First-principles data

Q: What does rVV10 give for Sn_Ge (4-fold site) in GeS (Amm2) (on 1 of 12 sublattice sites)?
A: The electronic DOS in a window of about ±0.4 eV centered on the Fermi energy is 0.071 states/eV per atom.

Task: estimate the r²SCAN result for the (110) Cu3CoSc4 surface (P4/mmm) (d_slab = 4.5 Å).
Answer: magnetization M 0.05 μB/atom

Q: What does sX-LDA give for the (001) TlO4Br surface (Pnma) (d_slab = 7.6 Å)?
A: The calculated smallest valence-to-conduction band gap at the same k-point is 4.927 eV.

Q: What does HSE give for neutral Zr_Au in GaAuZr4 (P4/mcc) (24-atom supercell)?
A: The electronic DOS in a window of about ±0.4 eV centered on the Fermi energy is 0.902 states/eV per atom.